DFT results

RbRaNbS₄ in P2₁/m, #11; r2SCAN+rVV10; formation energy: -1.65 eV per atom